Simulation summary

When RbAlTi2O6 in C2/c is calculated with DFT-r2SCAN, the mean net atomic charge of Rb from Bader analysis is 0.87 e, the mean net atomic charge of Al from Bader analysis is 2.57 e, the mean net atomic charge of Ti from Bader analysis is 2.30 e and the mean net atomic charge of O from Bader analysis is -1.34 e.
When DyRuSi in Pnma is calculated with DFT-r2SCAN, the mean net atomic charge of Dy from Bader analysis is 1.50 e, the mean net atomic charge of Ru from Bader analysis is -1.21 e and the mean net atomic charge of Si from Bader analysis is -0.28 e.
We ran DFT-r2SCAN on Zr₄FeZn₃ in P4/mmm and found that its mean net atomic charge of Zr from Bader analysis is 1.16 e, its mean net atomic charge of Fe from Bader analysis is -1.32 e and its mean net atomic charge of Zn from Bader analysis is -1.10 e.
We ran r²SCAN+rVV10 on LaZnInTe₃ in P2₁/m and found that its mean net atomic charge of La from Bader analysis is 1.70 e, its mean net atomic charge of Zn from Bader analysis is 0.54 e, its mean net atomic charge of In from Bader analysis is 0.58 e and its mean net atomic charge of Te from Bader analysis is -0.94 e.
We ran DFT-r2SCAN on Sc₃PdCu₂Al₃ in P6̄2m and found that its mean net atomic charge of Sc from Bader analysis is 1.55 e, its mean net atomic charge of Pd from Bader analysis is -3.05 e, its mean net atomic charge of Cu from Bader analysis is -1.92 e and its mean net atomic charge of Al from Bader analysis is 0.75 e.
When Ti₃Se₄ in P6₃/m is calculated with DFT-r2SCAN, the mean net atomic charge of Ti from Bader analysis is 1.51 e and the mean net atomic charge of Se from Bader analysis is -1.13 e.
We ran DFT-r2SCAN on ScMgNiGa in F-43m and found that its mean net atomic charge of Sc from Bader analysis is 1.43 e, its mean net atomic charge of Mg from Bader analysis is 1.57 e, its mean net atomic charge of Ni from Bader analysis is -1.49 e and its mean net atomic charge of Ga from Bader analysis is -1.51 e.
We ran r²SCAN+rVV10 on CsYP₂S₇ in P2₁/c and found that its mean net atomic charge of Cs from Bader analysis is 0.84 e, its mean net atomic charge of Y from Bader analysis is 2.05 e, its mean net atomic charge of P from Bader analysis is 1.65 e and its mean net atomic charge of S from Bader analysis is -0.88 e.
When ordered V₃In₀.₅Ga₀.₅ in Pm3̄ is calculated with DFT-r2SCAN, the mean net atomic charge of V from Bader analysis is 0.39 e, the mean net atomic charge of In from Bader analysis is -1.17 e and the mean net atomic charge of Ga from Bader analysis is -1.15 e.
When Ag4Zn2Ga5 in C2/m is calculated with DFT-r2SCAN, the mean net atomic charge of Ag from Bader analysis is -0.17 e, the mean net atomic charge of Zn from Bader analysis is 0.17 e and the mean net atomic charge of Ga from Bader analysis is 0.07 e.
We ran DFT-r2SCAN on ScRhP in P6̄2m and found that its mean net atomic charge of Sc from Bader analysis is 1.61 e, its mean net atomic charge of Rh from Bader analysis is -0.56 e and its mean net atomic charge of P from Bader analysis is -1.04 e.
We ran DFT-r2SCAN on Ni₂Pt₆Ga in C2/m and found that its mean net atomic charge of Ni from Bader analysis is 0.48 e, its mean net atomic charge of Pt from Bader analysis is -0.32 e and its mean net atomic charge of Ga from Bader analysis is 0.96 e.
We ran DFT-r2SCAN on YSn in Cmcm and found that its mean net atomic charge of Y from Bader analysis is 1.51 e and its mean net atomic charge of Sn from Bader analysis is -1.51 e.
We ran r²SCAN+rVV10 on NaTlAc₂Te₄ in P2/m and found that its mean net atomic charge of Na from Bader analysis is 0.87 e, its mean net atomic charge of Tl from Bader analysis is 0.46 e, its mean net atomic charge of Ac from Bader analysis is 1.91 e and its mean net atomic charge of Te from Bader analysis is -1.28 e.
We ran DFT-r2SCAN on SrAuSi in P2₁3 and found that its mean net atomic charge of Sr from Bader analysis is 1.40 e, its mean net atomic charge of Au from Bader analysis is -1.48 e and its mean net atomic charge of Si from Bader analysis is 0.09 e.
When BaMg₂CoH₈ in P3̄m1 is calculated with DFT-r2SCAN, the mean net atomic charge of Ba from Bader analysis is 1.41 e, the mean net atomic charge of Mg from Bader analysis is 1.68 e, the mean net atomic charge of Co from Bader analysis is 0.03 e and the mean net atomic charge of H from Bader analysis is -0.60 e.
We ran r²SCAN+rVV10 on CHKN2 in P212121 and found that its mean net atomic charge of K from Bader analysis is 0.86 e, its mean net atomic charge of C from Bader analysis is 1.69 e, its mean net atomic charge of N from Bader analysis is -1.50 e and its mean net atomic charge of H from Bader analysis is 0.45 e.
When RhPt₃ in Pm3̄m is calculated with DFT-r2SCAN, the mean net atomic charge of Rh from Bader analysis is 0.28 e and the mean net atomic charge of Pt from Bader analysis is -0.09 e.
When VMoRu in P4/nmm is calculated with DFT-r2SCAN, the mean net atomic charge of V from Bader analysis is 0.97 e, the mean net atomic charge of Mo from Bader analysis is -0.20 e and the mean net atomic charge of Ru from Bader analysis is -0.76 e.
We ran DFT-r2SCAN on Hf₄CoCuAs₂ in Pm and found that its mean net atomic charge of Hf from Bader analysis is 1.49 e, its mean net atomic charge of Co from Bader analysis is -1.50 e, its mean net atomic charge of Cu from Bader analysis is -1.29 e and its mean net atomic charge of As from Bader analysis is -1.58 e.
When Gd₂H₂IBr₃ in P3m1 is calculated with r²SCAN+rVV10, the mean net atomic charge of Gd from Bader analysis is 1.89 e, the mean net atomic charge of H from Bader analysis is -0.61 e, the mean net atomic charge of I from Bader analysis is -0.58 e and the mean net atomic charge of Br from Bader analysis is -0.66 e.
When YCrMoO₆ in P3̄1c is calculated with r²SCAN+U, the mean net atomic charge of Y from Bader analysis is 2.35 e, the mean net atomic charge of Cr from Bader analysis is 1.88 e, the mean net atomic charge of Mo from Bader analysis is 2.94 e and the mean net atomic charge of O from Bader analysis is -1.19 e.
When Ba₂PdS₃ in Immm is calculated with r²SCAN+rVV10, the mean net atomic charge of Ba from Bader analysis is 1.46 e, the mean net atomic charge of Pd from Bader analysis is 0.31 e and the mean net atomic charge of S from Bader analysis is -1.08 e.
When DyRuB₂ in Pnma is calculated with DFT-r2SCAN, the mean net atomic charge of Dy from Bader analysis is 1.56 e, the mean net atomic charge of Ru from Bader analysis is -0.38 e and the mean net atomic charge of B from Bader analysis is -0.59 e.